## substrate-free HfO<sub>2</sub> film 8 cation layers thick, cut parallel to the (011) plane of the monoclinic P21/c crystal, peroxide-type oxygen adsorption on both sides, 1 O per side per 37 Å² cell
HSE06 on r2SCAN+rVV10 geometries results
remark: this method missed its lab check; the k-mesh can miss a band edge
ionisation energy I from bulk E<sub>v</sub> (mean of top and bottom faces): 8.43 eV

## unsupported 8-cation-layer (010) slab cleaved from ferroelectric o-ZrO<sub>2</sub> (Pca21), polar axis: c, adsorbates: none
one-shot HSE06 on r2SCAN+rVV10 orbitals and geometries results
remark: not checked against measurements; the k-mesh can miss a band edge
ionization energy averaged over both surfaces: 8.12 eV
average electron affinity (EA) of the top and bottom surfaces: 2.85 eV
theoretical energy band gap (counting any surface states): 5.27 eV

## substrate-free Hf<sub>0.5</sub>Zr<sub>0.5</sub>O<sub>2</sub> film 5 cation layers thick, cut parallel to the (-111) plane of the monoclinic P21/c crystal, alternating Hf and Zr planes, 4 O per surface per 44 Å² cell replaced by 2 F each
r2SCAN+rVV10 results
remark: the same calculation in HSE06 missed its lab check; the k-mesh can miss a band edge
bulk-referenced IP of the surface with the higher vacuum energy: 9.92 eV
ionization energy from the bulk VBM at the surface with the lower vacuum level: 9.87 eV

## unsupported 6-cation-layer slab model of the rutile (P42/mnm) TiO<sub>2</sub> (101) surface, 2×1 supercell, 7 H<sub>2</sub>O adsorbed on each surface per 50 Å² cell
one-shot HSE06 on r2SCAN+rVV10 orbitals and geometries results
remark: not checked against measurements; some molecules are loosely bound and turn easily; sensitive to the arrangement of H; the k-mesh can miss a band edge
higher of the two faces' vacuum levels minus the valence band edge energy: 7.63 eV
E<sub>vac</sub> − E<sub>VBM</sub> at the surface with the lower E<sub>vac</sub>: 7.51 eV